Within r²SCAN, WCoRh2 (Amm2) is found to have a W 5d PDOS per atom integrated over occupied states of 4.8, a centroid of the occupied W 5d PDOS (EF = 0) of -3.44 eV, a Co 3d PDOS per atom integrated over occupied states of 7.7, a centroid of the occupied Co 3d PDOS (EF = 0) of -2.48 eV, a Rh 4d PDOS per atom integrated over occupied states of 8.2 and a centroid of the occupied Rh 4d PDOS (EF = 0) of -3.48 eV.